DFT results

compound  space group  system  functional  remark  result
Ti on S's site in free-standing monolayer 1T-SnS2  -  -  HSE06 hybrid DFT  the same atoms are lower as another defect; an unsure charge correction; such values missed their lab check  trap level Et − Ev (+2/+1) 0.73 eV; trap depth Ec − Et (+2/+1) 1.79 eV; charge-state transition energy E(+2/+1) on the absolute vacuum scale -6.71 eV
hcp cobalt metal  P6_3/mmc  Ge–vacancy pair moving on the Co sublattice, path: the lowest for long-range travel  GGA-PBEsol  -  migration barrier 1.13 eV
AlH2(acac) adsorbed on Al/Co-terminated CoAl(110)  -  acac: acetylacetonate  optB88-vdW//rev-vdW-DF2  the same calculation in rev-vdW-DF2 missed its lab check; some starts fell apart, so it may be short-lived  ΔE_ads (negative for stable adsorption) -3.37 eV; formation energy referenced to solid Al and gas-phase CH4, H2O and H2 0.52 eV
clean (0001) surface of ruthenium  -  C atom (bonded to 2 H, N and C; one of 3 alike) of intact adsorbed NEt3, surface coverage 0.99 nm⁻²  PBEsol ΔSCF on r2SCAN+rVV10 geometries  not checked against measurements  core-level C 1s binding-energy shift (relative to C bonded to 2 H, N and C in gaseous NEt3, after adding the adsorbate-free surface's work function) -0.26 eV